Simulation summary

- RbSe3SnTl (C2/m): r2SCAN+rVV10 band center ε_5s − E_VBM of occupied Sn states -7.87 eV, electron occupation of the 5p subshell per tin atom 2.1, electron occupation of the 4p subshell per selenium atom 4.7, band center ε_4p − E_VBM of occupied Se states -1.62 eV
- Ba9N2Sn3 (P-3m1): r2SCAN meta-GGA Bader partial charge averaged over Ba sites 1.12 e, Bader partial charge averaged over Sn sites -2.18 e, Bader partial charge averaged over N sites -1.78 e
- AcCu3F12Li4 (Im-3): r2SCAN meta-GGA shortest Cu–F bond length 1.97 Å, shortest Li–F bond length 2.00 Å, shortest Ac–F bond length 2.63 Å
- InGa4Al (C2/m): r2SCAN meta-GGA density of states at the Fermi level 0.31 per eV per atom